Compound, Case, Theory, Remark, Result
bare Ru(0001), "reaction [C5H6O2]H* + HfCpCl3 → [C5H6O2]Hf(C5H5)Cl2* + HCl (HfCpCl3 = trichloro(cyclopentadienyl)hafnium) at a full inhibitor layer of acetylacetone (enol) (bound by Hacac → C5H7O2* + ½ H2; 2.5 per nm²), 1.57 nm² cell", rev-vdW-DF2//r²SCAN+rVV10, not checked against measurements, reaction energy (from the separated reactants to the separated products) 0.45 eV
"H-transfer step from adsorbed CH3C(N)CHO to the Cu(111) surface, CH3C(N)CHO* → CH3C(N)CO* + H*", -, rev-vdW-DF2, not checked against measurements, reaction energy (each species adsorbed separately) 0.67 eV
c-C5H5(a) → c-[CCHCHCHCH](a) + H(a) on Mo(110), -, RPBE//rev-vdW-DF2, not checked against measurements, reaction energy (each species adsorbed separately) -0.27 eV
AlH(CH3)2I* fragmentation step giving AlH(CH3)I* + CH3* on a θ-CuAl2(001) slab terminated by Al, -, rev-vdW-DF2, this method puts whole depositions too far uphill, reaction energy (each species adsorbed separately) -0.17 eV
CH3CH2CH2CH* dissociation to CH3CH2CH2C* + H* on the NiAl(110) surface exposing both Al and Ni, -, r²SCAN+rVV10//rev-vdW-DF2, not checked against measurements, reaction energy (each species adsorbed separately) -0.42 eV
the reaction Ti(CH3CH(CH3)O)3(NH2)* → Ti(CH3CH(CH3)O)3* + NH2* on N/Ti-terminated TiN(100), -, r²SCAN+rVV10//rev-vdW-DF2, this method puts whole depositions too far uphill, reaction energy (each species adsorbed separately) 1.81 eV
clean (001) surface of silicon with 2×1 periodicity, "reaction AsH2C(CH3)3(g) → AsHC(CH3)3* + H* (dissociative adsorption; AsHC(CH3)3 goes to the Si atom and H to the Ge atom) at neighbouring atoms of two dimers in one row (bare Si and bare Ge), 2.36 nm² surface cell", rev-vdW-DF2//r²SCAN+rVV10, "not checked against measurements; a state with two lone dangling bonds may have a lower, spin-polarized form", reaction energy (from the separated reactants to the product) -1.54 eV
reaction Ti(N(CH3)2)4* + H* → Ti(N(CH3)2)3* + HN(CH3)2* on Si-terminated C54-TiSi2(111), -, rev-vdW-DF2, this method puts whole depositions too far uphill, reaction energy (each species adsorbed separately) -0.19 eV
amorphous Al2O3 surface bearing 7.2 OH groups per nm², "reaction [C11H19O2]* + MoO2Cl2 → Cl* + [C11H19O2]MoO2Cl* at a full inhibitor layer of 2,2,6,6-tetramethyl-3,5-heptanedione (enol) (bound by Hthd + OH* → C11H19O2* + H2O; 1.8 per nm²), less one molecule per cell,, 1.11 nm² supercell", r²SCAN+rVV10, not checked against measurements; in the adsorbed product the ligand only bridges to the surface; one patch of a glass that a learned potential made; the slab has a lower form, reaction energy (from the separated reactants to the adsorbed products) -1.02 eV
CCHCHCCHCHCH2CO* + O* -> CCHCHCCHCHCHCO* + OH* on Rh (211), -, RPBE//rev-vdW-DF2, not checked against measurements, reaction energy (each species adsorbed separately) -0.17 eV
reaction MoH(Cp)* → MoH* + (Cp)* on Si-terminated hexagonal MoSi2(10-11), -, RPBE//rev-vdW-DF2, this method puts whole depositions too far uphill, reaction energy (each species adsorbed separately) 2.34 eV
amorphous SiO2 with 4.1 OH per nm², "reaction O-H* + O-Ru(C5H5)* → (O)2Ru* + CpH (later ligand exchange; following O-H* + RuCp2 → O-Ru(C5H5)* + CpH; the grafted Ru is bonded to one O and one OH of the surface), 1.45 nm² cell", r²SCAN+rVV10, not checked against measurements; one patch of a glass that a learned potential made, "reaction energy (to the separated products, at the best site found) 3.42 eV"
"amorphous Si3N4 film surface with NH2 and NH site densities of 4.3 and 4.3 nm⁻², respectively", "reaction Ru(dmbd)(CO)3 → Ru(dmbd)(CO)2* + CO (Ru(dmbd)(CO)3 = tricarbonyl(2,3-dimethylbutadiene)ruthenium) at a full inhibitor layer of acetic acid (bound by AcOH + NH2* → C2H3O2* + NH3; 4.3 per nm²), less one molecule per cell,, 1.16 nm² supercell", r²SCAN+rVV10, not checked against measurements; its edge-sharing tetrahedra may be unusually reactive; one patch of a glass that a learned potential made; the slab has a lower form, reaction energy (from the separated reactants to the adsorbed products) 0.49 eV